First-principles data

silver (111) surface, bare before adsorption, with 13.9 × 10¹⁴ H atoms/cm² adsorbed, 0.86 nm² cell; r²SCAN+rVV10 (remark: from a provisional projection); average H-Ag ICOHP for added H at an fcc hollow site bonded to 3 Ag -1.23 eV; mean ICOBI per H–Ag bond for H adsorbed in an fcc hollow and coordinated to 3 Ag 0.17